{"formula": "ZrCoGa intermetallic", "sg": "P-62m, no. 189", "xc": "DFT (PBE)", "density [g/cm³]": 7.79, "energy above competing phases [meV/atom]": -54, "cohesive energy [eV/atom]": 5.18, "states at Fermi level [per eV per atom]": 0.69}
{"formula": "Cs2AuScBr6 (cesium gold scandium bromide)", "sg": "I4/mmm, no. 139", "xc": "r2SCAN+rVV10", "density [g/cm³]": 4.92, "energy above competing phases [meV/atom]": 102, "cohesive energy [eV/atom]": 3.46}